Calculated properties

crystal	symmetry	system	method	result
Nb3GaN	Cmcm	+1.6% biaxial strain in the (001) plane	optPBE-vdW	density of states within about 0.2 eV of the Fermi level 0.496 states/eV per atom
LuGe3	No. 63	on the lattice of TiGe3	DFT (PBEsol)	density of states within about 0.2 eV of the Fermi level 0.287 states/eV per atom; shear modulus (Hill average) 78.59 GPa; Young's modulus (Hill average) 201.5 GPa; Poisson's ratio (Hill average) 0.282; longitudinal speed of sound in a polycrystal 5.106 km/s; transverse speed of sound in a polycrystal 2.812 km/s
NiAgCu6	P2/m	at 7.5 GPa	HSEsol+SOC	density of states within about 0.2 eV of the Fermi level 0.230 states/eV per atom
Pb2IrCa	No. 63	+1% biaxial strain in the (001) plane	DFT (PBEsol)	density of states within about 0.2 eV of the Fermi level 0.505 states/eV per atom; energy relative to the unstrained cell 1.014 meV/atom; mean in-plane stress, positive in tension 0.719 GPa
Mo3Co4Sn2	P-3m1	+3.38% shear strain between [1-100] and [0001]	SCAN+rVV10	density of states within about 0.2 eV of the Fermi level 0.497 states/eV per atom; spin polarisation near the Fermi level 34.73 %; largest spin moment on one atom 1.619 μB
Ni7Si	No. 225	-2.4% uniaxial strain along [111]	DFT (PBEsol)	density of states within about 0.2 eV of the Fermi level 1.254 states/eV per atom; spin polarisation near the Fermi level -62.25 %; largest spin moment on one atom 0.575 μB; energy relative to the unstrained cell 6.886 meV/atom; uniaxial stress, positive in tension -8.748 GPa
ZnRu2W	No. 123	on the lattice of WCo2Zn	WC	density of states within about 0.2 eV of the Fermi level 0.882 states/eV per atom; mean Fermi velocity 5.221 10⁵ m/s
CuNi3	No. 25	-	HSEsol	density of states within about 0.2 eV of the Fermi level 0.339 states/eV per atom; spin polarisation near the Fermi level -31.15 %; largest spin moment on one atom 0.858 μB
MgLa3Ru	Pm-3m	+1% biaxial strain in the (001) plane, other dimensions held	r2SCAN meta-GGA	density of states within about 0.2 eV of the Fermi level 0.912 states/eV per atom; energy relative to the unstrained cell 1.964 meV/atom; mean in-plane stress, positive in tension 0.991 GPa
InSb	No. 194	on the lattice of InAs	DFT-LDA	density of states within about 0.2 eV of the Fermi level 0.359 states/eV per atom; mean Fermi velocity 10.01 10⁵ m/s
Li3Ag2Au4	No. 12	-	HSE06 hybrid DFT	density of states within about 0.2 eV of the Fermi level 0.221 states/eV per atom
Sn2V	No. 181	-	r2SCAN meta-GGA	density of states within about 0.2 eV of the Fermi level 0.243 states/eV per atom; spin polarisation near the Fermi level -87.29 %; largest spin moment on one atom 1.192 μB